r2SCAN+U+rVV10 run on Fe3Sb2O4Br4 (Cmce, no. 64) finished: m_e* along a = 0.54 mₑ, electron m* (∥ c) = 1.6 mₑ, electron mass parallel to the b-axis = 9.1 mₑ
r2SCAN+U run on nickel antimonate (P321, no. 150) finished: electron occupation of the 3d subshell per nickel atom = 8.2, occupied Ni 3d band centre relative to the VBM = -2.22 eV, electron occupation of the 5s subshell per antimony atom = 0.7, occupied Sb 5s band centre relative to the VBM = -8.91 eV, electron occupation of the 5p subshell per antimony atom = 1.1, occupied Sb 5p band centre relative to the VBM = -5.53 eV
r2SCAN meta-GGA run on NaPuO(PO4) (C2/c, no. 15) finished: E_f = -2.8 eV atom⁻¹
r2SCAN meta-GGA run on Sc5MgAu4 (P4/mmm, no. 123) finished: ε_2 at 3 eV excluding the intraband (Drude) term = 6.9, ε_2 at 5 eV excluding the intraband (Drude) term = 7.5